With GGA-PBEsol, we obtain for Ni₃PdPt₃Fe₇ (P4mm) a S-wave velocity of the polycrystalline material of 2.943 km s⁻¹ and a Debye temperature ΘD from the average sound velocity of 423.2 K.
Calculations on NbO₂ (C2/m) with r²SCAN yield a S-wave velocity of the polycrystalline material of 3.410 km s⁻¹ and a Debye temperature ΘD from the average sound velocity of 479.2 K. Measurements on NbO2 (low-temperature phase (distorted rutile), I41/a) find a Debye temperature of 596 K (from elastic constants). Measurements on NbO2 (tetragonal, I41/a) find a transverse speed of sound of 4.069 km/s (298 K, Hill average from single-crystal constants, ultrasonic pulse).
Calculations on BiGa2AlN4 (Ama2) with MACE-MPA-0 (machine-learned potential) yield a S-wave velocity of the polycrystalline material of 2.706 km s⁻¹ and a Debye temperature ΘD from the average sound velocity of 381.8 K.
With r²SCAN, we obtain for Cs4CdZnSn2 (C2/m) a S-wave velocity of the polycrystalline material of 0.985 km s⁻¹ and a Debye temperature ΘD from the average sound velocity of 92.34 K.
With PBEsol+D3, we obtain for Na₂BrI (P4/mmm) a S-wave velocity of the polycrystalline material of 1.786 km s⁻¹ and a Debye temperature ΘD from the average sound velocity of 193.6 K.
With r²SCAN, we obtain for AgPd₂Sr₂ (C2/c) a S-wave velocity of the polycrystalline material of 1.763 km s⁻¹ and a Debye temperature ΘD from the average sound velocity of 202.9 K.
With GGA-PBEsol, we obtain for MnNiBa₆ (P3̄1c) (remark: not the ground state) a S-wave velocity of the polycrystalline material of 1.292 km s⁻¹ and a Debye temperature ΘD from the average sound velocity of 119.3 K.
With MACE-MPA-0 (machine-learned potential), we obtain for Sn₂ZnHgSb₄ (Aem2) a S-wave velocity of the polycrystalline material of 1.399 km s⁻¹ and a Debye temperature ΘD from the average sound velocity of 144.7 K.
With r²SCAN, we obtain for Fe4IrCoSi2 (P-4m2) a S-wave velocity of the polycrystalline material of 3.103 km s⁻¹ and a Debye temperature ΘD from the average sound velocity of 458.4 K.
With HSE06, we obtain for Pd₂FeZr (I4/mmm) a S-wave velocity of the polycrystalline material of 2.501 km s⁻¹ and a Debye temperature ΘD from the average sound velocity of 330.9 K.
Calculations on Mn₄Nb₂GeSi (P4/mmm) with r²SCAN (remark: doubtful: it relaxed to a cell whose proportions differ from the given one's by over 8%) yield a S-wave velocity of the polycrystalline material of 2.729 km s⁻¹ and a Debye temperature ΘD from the average sound velocity of 366.4 K.
Calculations on Ga₇As₄Sb₃ (R3) with r²SCAN yield a S-wave velocity of the polycrystalline material of 2.756 km s⁻¹ and a Debye temperature ΘD from the average sound velocity of 310.0 K.